Simulation summary

Within G0W0@ωB97X-D3(BJ)//ωB97X-D3(BJ), gaseous Sn(CH2tBu)Cl3 (name: trichloro(neopentyl)tin) (remark: not checked against measurements) is found to have a binding energy of occupied level 14 (counted from the highest, with levels of like energy grouped) of 16.8 eV, a binding energy of occupied level 15 (counted from the highest, with levels of like energy grouped) of 18.6 eV, a binding energy of occupied level 16 (counted from the highest, with levels of like energy grouped) of 22.8 eV, a binding energy of occupied level 17 (counted from the highest, with levels of like energy grouped) of 24.6 eV, a binding energy of occupied level 18 (counted from the highest, with levels of like energy grouped) of 25.4 eV and a binding energy of occupied level 19 (counted from the highest, with levels of like energy grouped) of 26.4 eV.

Within HSE06, a substitutional bismuth impurity next to a substitutional bismuth impurity (Bi_{Ge}–Bi_{Ge}) in germanium (lowest-energy configuration for each charge state) (remark: the pair may not be bound) is found to have a change in formation energy at a hydrostatic volume change of -1.5% (charge +2, Fermi level at the valence band top) of 238 meV, a change in formation energy at a hydrostatic volume change of +1.5% (charge +2, Fermi level at the valence band top) of -230 meV, a change in formation energy at -2% biaxial strain in the (001) plane in the most favourable orientation (charge +2, Fermi level at the valence band top) of 611 meV, a change in formation energy at +2% biaxial strain in the (001) plane in the most favourable orientation (charge +2, Fermi level at the valence band top) of -48 meV, a change in formation energy at -1% strain under uniaxial stress along [110] in the most favourable orientation (charge +2, Fermi level at the valence band top) of 229 meV and a change in formation energy at +1% strain under uniaxial stress along [110] in the most favourable orientation (charge +2, Fermi level at the valence band top) of -19 meV.

Within r2SCAN+rVV10, the etch step (*Si)2SiBr2 + H2O(g) → (*Si)SiBr2(OH) + *SiH (H2O breaking the Si-Si back bond; once the site has reacted with 1 Br2) on Si(100)-(2×1):Br with one Br per dimer atom (computational cell spanning 1.18 nm² in the surface plane) (remark: includes the strain of a crowded layer; its k-points omit Γ, so the gap may be too wide; one ligand starts as a bridge to another atom; other bonds change too) is found to have a calculated gap of the thin slab with its surface states (with the products adsorbed) of 1.66 eV.

Within DLPNO-CCSD(T)/CBS//B3LYP-D4 plus ωB97M-V/SMD solvation, the aqueous oxidation of the Si-Si bond of SiF3-SiH2CH3 (a cluster model of carbon-doped silicon) by HO2⁻ (1 M etchant, +3 explicit H2O, multi-step oxidation) (remark: this method missed its lab check; no saddle was found, so a constrained structure stands in for it) is found to have a Gibbs energy of the first transition state relative to the separated reactants (Si-O forms, 25 °C) of 20.9 kJ/mol.

Substitutional gold on the aluminum site (Au_{Al}) in aluminum nitride (charge -1, spin 1/2, about C3v symmetry, nucleus: N with 3 Al at 1.86 Å and 1 Au at 2.15 Å, 2.15 Å from the atom with the most spin) was studied in DD-PBE0 on HSE06 geometries, where its isotropic ¹⁴N hyperfine coupling a equals 20.9 MHz, its axial ¹⁴N hyperfine coupling b (A∥ = a + 2b) equals 15.2 MHz, its quadrupole coupling eQVzz/h of ¹⁴N equals 3.52 MHz and its net spin on the atom (in its Voronoi cell) equals 0.298 electrons.

gaseous LaCl3(py)⁺ (doublet, cation of: trichloro(pyridine)lanthanum) was studied in ωB97X-D3(BJ), where its highest Hirshfeld spin population on one Cl atom equals 0.50 and its Hirshfeld spin population on the pyridine ligand equals 0.00.

Within r2SCAN, an O atom (bonded to 4 In; 3.48 Å from the defect) at interstitial H (charge -1; as a hydroxyl; nearest metals In at 2.4 Å, In at 2.6 Å, In at 2.6 Å, In at 2.9 Å and In at 2.9 Å) in In2O3 with an amorphous structure (remark: not checked against measurements; a learned potential made the glass; it may ionize in a larger cell; metals trap two of the electrons, and in HSE06 such forms are almost never as stable as charge +1; includes a lasting rearrangement of the glass; without the cell's charged background, about 0.2 eV higher per unit of positive charge; with the core hole its sign may differ) is found to have an initial-state O 1s binding-energy shift (relative to its element's mean in the defect-free film) of 0.45 eV and an initial-state O 1s binding-energy shift (relative to the same atom without the defect) of 0.00 eV.

Within HSE06 on r2SCAN geometries, an O atom (bonded to 3 In and 1 Ga; to 3 In without the defect; 3.20 Å from the defect) at interstitial H (charge -1; as a hydroxyl; nearest metals In at 2.6 Å, In at 2.6 Å, In at 2.9 Å, In at 3.2 Å and In at 3.5 Å) in amorphous In-Ga-O with In:Ga = 3:1 (remark: such values missed their lab check; a learned potential made the glass; metals trap two of the electrons, and in HSE06 such forms are almost never as stable as charge +1) is found to have a quadrupole coupling C_Q of ¹⁷O of 2.64 MHz.